First-principles data

We ran r²SCAN+rVV10 on the reaction Si-C + HF → Si-F + H-C of one molecule with one Si-C bond in hydrogenated amorphous silicon carbide (SiC:H) with 42% H (modelled as Si40C44H60) (at one 1.89 Å bond picked as typical, with the attacked Si bonded to 4 C, and the leaving C to 2 H and 2 Si at angles of 105°, 107° and 115° to the bond) (remark: the glass is a bond-switching model) and found that its computed E_LUMO − E_HOMO at Γ for the starting cell without the molecule is 2.92 eV, its computed band gap Eg of the simulation cell (Γ point, pre-reactive complex) is 2.94 eV and its computed zone-center band gap of the reacted supercell is 2.83 eV.
When the reaction Si-N + NH3 → Si-NH2 + H-N of one molecule with one Si-N bond in Hf2Si2O5N2 (amorphous) (one representative bond, length 1.72 Å, reacting Si center with 2 O and 2 N neighbors, departing N with 3 Si at 109° and 128° relative to the bond) is calculated with PBE0-D3(BJ) on r²SCAN+rVV10 geometries (remark: a learned potential made the glass), the computed E_LUMO − E_HOMO at Γ for the starting cell without the molecule is 4.96 eV and the computed band gap Eg of the simulation cell (Γ point, pre-reactive complex) is 5.07 eV.
When the reaction Si-C + NH3 → Si-NH2 + H-C of one molecule with one Si-C bond in amorphous SiBCN with 8% H (modelled as Si28B24N54C8H10) (at one 1.88 Å bond picked as typical, with the attacked Si bonded to 3 N and 1 C, and the leaving C to 1 B and 3 Si at angles of 77°, 99° and 115° to the bond) is calculated with PBE0-D3(BJ) on r²SCAN+rVV10 geometries (remark: the glass is a bond-switching model; this glass's gap and easiest reactions may be those of defects; the highest of 2 saddles; the H passes by way of another atom; a higher saddle may lie on the way; the search may have missed a lower form), the computed transition-state band gap at Γ is 4.16 eV.
We ran PBE0-D3(BJ) on r²SCAN+rVV10 geometries on the reaction P-O + H2 → P-H + H-O of one molecule with one P-O bond in Si28B6P4O75 glass (a borophosphosilicate with Si, B and P in the atomic proportions 14:3:2) (P–O scission at a site chosen as representative, 1.56 Å bond, target P bound to 4 O, leaving-group O shared by 1 P and 1 Si with a bridging angle of 143°) (remark: the glass is a bond-switching model; the highest of 2 saddles; the H passes by way of another atom; a higher saddle may lie on the way) and found that its computed transition-state band gap at Γ is 5.90 eV.
We ran r²SCAN+rVV10 on the reaction Si-N + NH3 → Si-NH2 + H-N of one molecule with one Si-N bond in Si4O5N2 (amorphous) (attack on Si bonded to 4 N, cleaving one typical 1.71 Å bond to N that links 3 Si, at 113° and 129° to that bond) (remark: a learned potential made the glass; the attacked bond doesn't fully break) and found that its computed transition-state band gap at Γ is 4.44 eV and its computed zone-center band gap of the reacted supercell is 4.21 eV.
We ran PBE0-D3(BJ) on r²SCAN+rVV10 geometries on the reaction Si-N + HBr → Si-Br + H-N of one molecule with one Si-N bond in hydrogenated amorphous silicon carbon nitride (SiCN:H) with 39 at.% H (model composition Si36N22C28H54) (one typical site, d(Si–N) = 1.76 Å, ∠Si–N–Si = 106° and 117° to this bond, attacked Si coordination 1 H + 1 N + 2 C, leaving N coordination 3 Si) (remark: the glass is a bond-switching model; the highest of 2 saddles) and found that its computed transition-state band gap at Γ is 5.50 eV.
We ran PBE0-D3(BJ) on r²SCAN+rVV10 geometries on the reaction Si-O + H2O → Si-OH + H-O of one molecule with one Si-O bond in normal-density amorphous SiO2 generated by bond switching (single typical site: bond length 1.61 Å, Si under attack with 4 O neighbors, departing O with 2 Si neighbors and a bond angle of 166°) (remark: the glass is a bond-switching model) and found that its computed E_LUMO − E_HOMO at Γ for the starting cell without the molecule is 8.31 eV and its computed band gap Eg of the simulation cell (Γ point, pre-reactive complex) is 7.66 eV.
We ran PBE0-D3(BJ) on r²SCAN+rVV10 geometries on the reaction Si-O + H2 → Si-H + H-O of one molecule with one Si-O bond in OH-containing amorphous SiO2 (OH/Si molar ratio 1/6, cell composition Si36O75H6) (one scissile bond of 1.64 Å selected for a low-lying transition state, with 4 O around the target Si and 2 Si around the leaving O, whose other bond is at 120° to it) (remark: the glass is a bond-switching model) and found that its computed E_LUMO − E_HOMO at Γ for the starting cell without the molecule is 8.18 eV, its computed band gap Eg of the simulation cell (Γ point, pre-reactive complex) is 8.17 eV, its computed transition-state band gap at Γ is 7.90 eV and its computed zone-center band gap of the reacted supercell is 8.01 eV.